optB88-vdW on rev-vdW-DF2 geometries gives an ordered monolayer of the silanetriol C12H12O3Si (O-H* + R-Si(OH)3 → O-Si(OH)2R* + H2O, R = biphenyl-4-yl) on α-Al2O3(0001) hydroxylated to 15.3 bridge-bonded OH per nm² (packing density 5.11 molecules/nm², 2 per supercell) (remark: this kind of calculation missed its lab check; such changes were mostly too negative; the silanes aren't cross-linked) a change in work function on coating (the step in the vacuum level, with no band bending) of 1.02 eV.
rev-vdW-DF2 predicts that an ordered monolayer of the thiol C11H24S (R-SH → RS* + ½ H2, R = undecyl) on bare Cu(111) surface (packing density 4.55 molecules/nm², 1 per supercell) (remark: this kind of calculation missed its lab check; without the metal adatoms that real thiolates bind; such changes were mostly too negative) has a change in work function on coating of -1.17 eV.
r²SCAN+rVV10 on rev-vdW-DF2 geometries gives an ordered monolayer of the alcohol C8H18O (R-OH → RO* + H*, R = octyl, H* on a surface anion) on bare anatase TiO2(101) (3.45 molecules per nm², 2 per cell) (remark: this kind of calculation missed its lab check; such changes were mostly too negative; protons moved, so the layer isn't quite the equation's product) a change in work function on coating (the step in the vacuum level, with no band bending) of -1.44 eV.
rev-vdW-DF2 gives an ordered monolayer of the thiol C12H26S (R-SH → RS* + H*, R = dodecyl, H* on a surface anion) on (-111) face of bare monoclinic HfO2 (packing density 2.29 molecules/nm², 1 per supercell) (remark: this kind of calculation missed its lab check; such changes were mostly too negative) a change in work function on coating (the step in the vacuum level, with no band bending) of -0.84 eV.
rev-vdW-DF2 gives an ordered monolayer of the phosphonic acid C6H7O3P (R-PO(OH)2 → RPO3* + H2, R = phenyl) on bare Mo(110) (3.58 molecules per nm², 1 per cell) (remark: this kind of calculation missed its lab check; such changes were mostly too negative) a change in work function on coating of -2.01 eV.